DFT results

a free-standing (010) film of 6 cation layers cut from monoclinic (P21/c) ZrO2, at -1.5% biaxial strain, bare | r²SCAN+rVV10 (remark: not checked against measurements) | layer-averaged bond length for cation layer 1 (layer 1 outermost, both faces averaged): 2.078 Å | layer-averaged bond length for cation layer 2 (layer 1 outermost, both faces averaged): 2.133 Å | layer-averaged bond length for cation layer 3 (layer 1 outermost, both faces averaged): 2.128 Å
amorphous indium gallium zinc oxide with an atomic ratio of In:Ga:Zn = 5:1:6, Zn atom (bonded to 4 O; 2.37 Å from the defect) at an O vacancy holding one H (charge +1; as H on metal; the missing O was bonded to 1 In and 3 Zn; nearest metals Zn at 1.8 Å, In at 2.1 Å, Zn at 2.4 Å, Zn at 2.4 Å and In at 3.6 Å) | r2SCAN (remark: not checked against measurements; a learned potential made the glass; without the cell's charged background, about 0.2 eV higher per unit of positive charge; with the core hole its sign may differ) | initial-state contribution to the Zn 1s binding energy shift from the average over Zn atoms in the defect-free film: 0.50 eV | initial-state contribution to the Zn 1s binding energy shift, referenced to the same atom with no defect present: 0.50 eV
α-Al2O3 (space group R-3c), Be on Al's site, charge +3, Be relaxed off the site, no free-carrier scattering, 1e20 defects/cm³, averaged over directions | HSE06 (partly with r²SCAN force constants) + T-matrix and Boltzmann transport (remark: the same calculation in r2SCAN missed its lab check on dopants that give free carriers; the defect's scattering is probably a little low) | lattice thermal conductivity κL at room temperature including only the force-constant perturbation of the defect: 27.3 W/m-K
AlN(10-10), with one OH on each top Al and one H on each top N, after adsorbing 4.3 HF per nm², 0.93 nm² cell | r²SCAN+rVV10 (remark: a rebuilt layer, which a real surface needn't reach; the starting surface has a lower form) | Ev of the slab's upper half relative to E_vac: -5.22 eV | CBM of the slab's upper half vs. vacuum: -0.91 eV